formula  space group  case  method  result
NiCu₃Al₃  Cm  -  GGA-PBEsol  unit-cell parameter a 8.743 Å; b lattice parameter 3.099 Å; cell parameter along the c axis 6.407 Å; calculated density 6.333 g/cc; ⟨dNN⟩ 2.480 Å; β (conventional cell) 94.05 deg
ZrSSe  P3m1  -  PBE+D3(BJ)  unit-cell parameter a 3.681 Å; cell parameter along the c axis 5.868 Å; calculated density 4.878 g/cc; ⟨dNN⟩ 2.595 Å
ordered GaTe₀.₅Se₀.₂₅S₀.₂₅  -  2D form, -2% uniaxial strain along the shortest lattice vector  GGA-PBEsol  unit-cell parameter a 3.786 Å; b lattice parameter 6.672 Å; ⟨dNN⟩ 2.452 Å; geometric thickness (center to center of the outermost atoms) 5.191 Å; d_min(Te–first shell) 2.617 Å; first-shell Te bond distance (max.) 2.665 Å
NaYBi₆  P4/mmm  ε_[001] = +2.25%, uniaxial  GGA-PBEsol  unit-cell parameter a 4.774 Å; cell parameter along the c axis 10.21 Å; calculated density 9.743 g/cc; ⟨dNN⟩ 3.376 Å; d_min(Na–first shell) 3.376 Å; first-shell Na bond distance (max.) 3.509 Å
ordered ZnS₀.₅Se₀.₅  Cm  (100) biaxial strain, ε = +0.5%  GGA-PBEsol  unit-cell parameter a 12.84 Å; b lattice parameter 3.904 Å; cell parameter along the c axis 6.763 Å; calculated density 4.812 g/cc; ⟨dNN⟩ 2.354 Å; d_min(Zn–first shell) 2.322 Å
Au₄C₃  R3̄m  under 2.5 GPa pressure  GGA-PBEsol  unit-cell parameter a 3.182 Å; cell parameter along the c axis 33.17 Å; calculated density 14.11 g/cc; ⟨dNN⟩ 2.086 Å; d_min(Au–first shell) 2.037 Å; first-shell Au bond distance (max.) 2.259 Å
SbNi₃O₆  R3  -  PBE+U  unit-cell parameter a 5.139 Å; cell parameter along the c axis 13.94 Å
Ta₃Si₃C₄Ge₂  P3m1  under 20 GPa pressure  GGA-PBE  unit-cell parameter a 3.059 Å; cell parameter along the c axis 19.37 Å; calculated density 8.679 g/cc; ⟨dNN⟩ 2.020 Å